Calculated properties

At the rev-vdW-DF2 level, AlCpCl2 adsorbed on Al/Ir-terminated IrAl(110) shows an Al-C bond length of the adsorbed species of 2.14 angstrom and a longest intra-adsorbate Al-Cl bond length of 2.28 angstrom.
According to rev-vdW-DF2, AlCpCl2 adsorbed on Al/Co-terminated CoAl(110) has an Al-C bond length of the adsorbed species of 2.14 angstrom and a longest intra-adsorbate Al-Cl bond length of 2.31 angstrom.
At the rev-vdW-DF2 level, Al(C2H5)3(ads) on θ-CuAl2(001) (Al-term., 6.2 C2H5/nm² preadsorbed) (1.46 nm² cell) (remark: the surface itself rearranges) shows an Al-C bond length of the adsorbed species of 1.98 angstrom and a carbon–carbon bond length in the adsorbate of 1.54 angstrom.